Q: What does optB88-vdW give for Nb2CN [P4/mmm] (strained +1.5% in shear between [001] and [110]) (remark: doubtful: the differences between the cells may be largely numerical noise or rounding)?
A: The density of states N(E) averaged over approximately EF ± 0.2 eV is 0.464 states/eV per atom.

Q: What does PBEsol give for TaNi3Cu3Ga [Pmmm] (at p = 12 GPa)?
A: The density of states N(E) averaged over approximately EF ± 0.2 eV is 0.917 states/eV per atom.

Q: What does PBEsol give for hexagonal ZrP (remark: doubtful: the average over energy may be far from the value at the Fermi level itself, and can even change the other way)?
A: The density of states N(E) averaged over approximately EF ± 0.2 eV is 0.277 states/eV per atom.

Task: estimate the PBE+D3(BJ) result for NbPtSe2Te2 [Pm].
Answer: density of states N(E) averaged over approximately EF ± 0.2 eV 0.564 states/eV per atom

Task: estimate the PBE+D3(BJ) result for ordered Cd0.5Zn0.5O [P4/mmm].
Answer: density of states N(E) averaged over approximately EF ± 0.2 eV 0.082 states/eV per atom

Task: estimate the rev-vdW-DF2 result for ordered Sn0.125Ge0.25Si0.625 [P3m1] (ε_biax = -0.8% in the (0001) plane).
Answer: density of states N(E) averaged over approximately EF ± 0.2 eV 0.132 states/eV per atom

Task: estimate the PBE result for rutile WO2.
Answer: density of states N(E) averaged over approximately EF ± 0.2 eV 0.262 states/eV per atom

Task: estimate the PBE result for ordered Mo0.25W0.75 [Fm-3m].
Answer: density of states N(E) averaged over approximately EF ± 0.2 eV 0.520 states/eV per atom and mean magnitude of the group velocity on the Fermi surface 5.112 10⁵ m/s

Q: What does PBE+D3(BJ) give for TaReSe3Te [P3m1]?
A: The density of states N(E) averaged over approximately EF ± 0.2 eV is 0.840 states/eV per atom and the largest atomic spin magnetic moment is 0.000 Bohr magnetons.

Q: What does r²SCAN give for NbWSe4 [P-6m2] (ε_biax = -3.6% in the (0001) plane)?
A: The density of states N(E) averaged over approximately EF ± 0.2 eV is 0.470 states/eV per atom.

Task: estimate the r²SCAN result for ZrWMo2N4 [P2/m] (uniaxial strain ε = -1.5% along [010]).
Answer: density of states N(E) averaged over approximately EF ± 0.2 eV 0.447 states/eV per atom, strain energy per atom 3.039 meV atom⁻¹ and uniaxial stress σ (positive in tension) -6.193 GPa

Q: What does LDA give for SnPtTe4 [P3m1]?
A: The density of states N(E) averaged over approximately EF ± 0.2 eV is 0.410 states/eV per atom.

Task: estimate the LDA result for orthorhombic NiGe [Pnma] (+0.8% uniaxial strain along [100]).
Answer: density of states N(E) averaged over approximately EF ± 0.2 eV 0.304 states/eV per atom

Q: What does r²SCAN give for SiC [P-6m2]?
A: The density of states N(E) averaged over approximately EF ± 0.2 eV is 0.270 states/eV per atom and the mean magnitude of the group velocity on the Fermi surface is 11.25 10⁵ m/s.

Q: What does rev-vdW-DF2 give for CdSnS2 [P4mm] (at p = 2 GPa) (remark: doubtful)?
A: The density of states N(E) averaged over approximately EF ± 0.2 eV is 0.222 states/eV per atom.

Q: What does PBEsol give for YMnSi [P4/nmm]?
A: The density of states N(E) averaged over approximately EF ± 0.2 eV is 0.797 states/eV per atom, the spin polarisation in the vicinity of the Fermi level is -38.64 % and the largest atomic spin magnetic moment is 1.877 Bohr magnetons.

Task: estimate the r2SCAN+D3(BJ) result for ordered In0.5Ga0.5 [Aem2].
Answer: density of states N(E) averaged over approximately EF ± 0.2 eV 0.208 states/eV per atom

Task: estimate the LDA result for TiReSe4 [P-6m2].
Answer: density of states N(E) averaged over approximately EF ± 0.2 eV 0.760 states/eV per atom and largest atomic spin magnetic moment 0.001 Bohr magnetons

Q: What does PBE give for SrNi5 [P6/mmm]?
A: The density of states N(E) averaged over approximately EF ± 0.2 eV is 1.214 states/eV per atom, the spin polarisation in the vicinity of the Fermi level is -47.41 % and the largest atomic spin magnetic moment is 0.483 Bohr magnetons.

Task: estimate the WC result for Pb2NbSnO6 [I4/m].
Answer: density of states N(E) averaged over approximately EF ± 0.2 eV 0.190 states/eV per atom

Task: estimate the WC result for Sr2TiNbO6 [P4/mmm] (+2.4% biaxial strain in the (110) plane, other dimensions held).
Answer: density of states N(E) averaged over approximately EF ± 0.2 eV 0.223 states/eV per atom, strain energy per atom 18.87 meV atom⁻¹ and direction-averaged in-plane stress σip (positive for tension) 9.401 GPa

Q: What does PBEsol give for IrAl3 [Pm-3m]?
A: The density of states N(E) averaged over approximately EF ± 0.2 eV is 0.268 states/eV per atom, the mean magnitude of the group velocity on the Fermi surface is 9.436 10⁵ m/s, the shear modulus (VRH average) is 66.43 GPa, the E_Hill is 175.9 GPa, the VRH Poisson's ratio is 0.324 and the isotropic aggregate VP is 5.652 km/s.

Q: What does PBE give for Mo4Re [C2/m] (ε_biax = +0.5% in the (001) plane)?
A: The density of states N(E) averaged over approximately EF ± 0.2 eV is 0.827 states/eV per atom.

Q: What does r²SCAN give for Mn3FePd3Ni [Imm2] (uniaxial strain ε = +3% along [100]) (remark: not the ground state)?
A: The density of states N(E) averaged over approximately EF ± 0.2 eV is 0.512 states/eV per atom, the spin polarisation in the vicinity of the Fermi level is -49.05 % and the largest atomic spin magnetic moment is 3.974 Bohr magnetons.

Q: What does rSCAN give for MoRu [P-3m1]?
A: The density of states N(E) averaged over approximately EF ± 0.2 eV is 0.857 states/eV per atom and the mean magnitude of the group velocity on the Fermi surface is 4.549 10⁵ m/s.

Q: What does PBEsol give for β-AuCd (ε_biax = +1.6% in the (001) plane)?
A: The density of states N(E) averaged over approximately EF ± 0.2 eV is 0.240 states/eV per atom, the mean magnitude of the group velocity on the Fermi surface is 15.08 10⁵ m/s, the strain energy per atom is 0.275 meV atom⁻¹ and the direction-averaged in-plane stress σip (positive for tension) is 0.135 GPa.

Q: What does RPBE give for Ta [Im-3m] (+0.5% biaxial strain in the (001) plane)?
A: The density of states N(E) averaged over approximately EF ± 0.2 eV is 1.365 states/eV per atom, the mean magnitude of the group velocity on the Fermi surface is 5.766 10⁵ m/s, the strain energy per atom is 0.558 meV atom⁻¹ and the direction-averaged in-plane stress σip (positive for tension) is 1.025 GPa.

Task: estimate the optB86b-vdW result for Pt3TeSe5 [P3m1].
Answer: density of states N(E) averaged over approximately EF ± 0.2 eV 0.300 states/eV per atom

Q: What does LDA give for In2PSb [Cm]?
A: The density of states N(E) averaged over approximately EF ± 0.2 eV is 0.412 states/eV per atom.

Q: What does LDA give for Cd2SnS2Se [Imm2] (using the Zn2SnS2Se cell parameters)?
A: The density of states N(E) averaged over approximately EF ± 0.2 eV is 0.176 states/eV per atom.

Q: What does RPBE give for Zn2MnGe2 [Imm2]?
A: The density of states N(E) averaged over approximately EF ± 0.2 eV is 0.531 states/eV per atom, the spin polarisation in the vicinity of the Fermi level is -33.75 % and the largest atomic spin magnetic moment is 3.885 Bohr magnetons.

Task: estimate the PBE result for NaAuB2Te4 [I422] (using the NaAgB2Te4 cell parameters).
Answer: density of states N(E) averaged over approximately EF ± 0.2 eV 0.240 states/eV per atom